arsenopyrite-type FeAsTe by phonons at Γ and the response to a field (r2SCAN+rVV10) → DC dielectric constant specified in the AMSET settings 30.4, effective polar optical phonon energy ħω_po 39 meV